DFT results

ordered Sc$_{0.25}$Ga$_{0.25}$Al$_{0.5}$N [Pm], uniaxially strained by +2.25% along [010] / GGA-PBE / calculated band gap: 2.9 eV
CaMgOS [R3m], at 7.5 GPa / GGA-PBEsol / volume: 14 Å³ per atom
Ga2NP [R3m] / PBE+D3(BJ) / formation energy: -0.2 eV per atom
CoPt$_{2}$NiGe$_{4}$ [Pm] / r2SCAN+rVV10 / density of states within about 0.2 eV of the Fermi level: 0.354 states/eV per atom